Computed values

We ran OFR2 on Bi(Se) (site 3 of 4) in MgCd5Se4Te2 (space group P3m1, no. 156) (1 out of 12) (remark: doubtful: the moment doesn't fit the electron count, so bands are partly filled on this k-mesh) and found that its cell spin magnetic moment is 0.531 Bohr magnetons and its largest atomic spin magnetic moment is 0.126 Bohr magnetons.
When an atomically thin sheet of ordered InSe0.5S0.5 (space group P6_3mc, no. 186) (number of layers: 2) is calculated with r2SCAN+D3(BJ), the calculated E_g (direct) is 1.678 eV.
When Bi(Ge) in alpha-quartz GeO2 (1 out of 9) is calculated with SCAN+rVV10, the cell spin magnetic moment is 1 Bohr magnetons and the largest atomic spin magnetic moment is 0.237 Bohr magnetons.
When Sb(Se) (site 2 of 4) in Hg5Zn2Se7 (space group P1, no. 1) (1 out of 14) is calculated with mBEEF (remark: doubtful: it includes the strain energy of another functional's geometry), the ΔE_sub is 1.3 eV.
We ran r2SCAN+rVV10 on Ti substituting for Al in chalcopyrite AgAlSe2 (space group I-42d) (1 in 10) and found that its cell spin magnetic moment is 1 Bohr magnetons and its largest atomic spin magnetic moment is 0.872 Bohr magnetons.
When neutral V(Fe) in Fe3Ni (space group R-3m, no. 166) (simulation box of 32 atoms) is calculated with PBEsol, the DOS near E_F (about ±0.4 eV) is 1.016 states/eV per atom, the spin polarisation near the Fermi level is -33.83 %, the cell spin magnetic moment is 63.42 Bohr magnetons and the largest atomic spin magnetic moment is 2.650 Bohr magnetons.
When TiV2Co9 (space group P4/mmm, no. 123) is calculated with r2SCAN, the cell parameter a is 3.497 angstrom and the lattice parameter c is 10.49 angstrom.
When Sb substituting for Sn in Pt9ZnSn2 (space group P4/mmm) (1 in 8) is calculated with HSE06, the DOS near E_F (about ±0.4 eV) is 0.407 states/eV per atom.
We ran r2SCAN+D3(BJ)-ATM on a neutral S vacancy (4-fold site) in CuSbS2 (space group P-1) (32-atom cell, from the pure elements) and found that its formation enthalpy is 1.5 eV.
We ran PBEsol on As(N) (site 2 of 3) in Hf4Zr2CN5 (space group C2/m, no. 12) (1 out of 15) and found that its ΔE_sub is 4.9 eV.
When neutral V(Ti) (site 2 of 2) in Ti6ZnBi (space group P-6m2, no. 187) (simulation box of 24 atoms) is calculated with rSCAN, the DOS near E_F (about ±0.4 eV) is 1.137 states/eV per atom.
We ran r2SCAN on Ti3Mo3Al2 (space group R32, no. 155) and found that its calculated band gap E_g is 0.0 eV.
When a TaNbGe(001) slab (space group Pnma, no. 62) (8.4 Å thick film) is calculated with BEEF-vdW, the DOS near E_F (about ±0.2 eV) is 0.632 states/eV per atom.
When LaYAl2 (space group Fm-3m) is calculated with r2SCAN, the DOS near E_F (about ±0.4 eV) is 0.391 states/eV per atom.
When an atomically thin sheet of As2Se3 (space group P-3m1, no. 164) (number of layers: 1) is calculated with rVV10, the electron affinity is 4.9 eV.
We ran r2SCAN+rVV10 on SnGeIn4Te8 (space group P2/m) and found that its V/N is 31 Å³ per atom.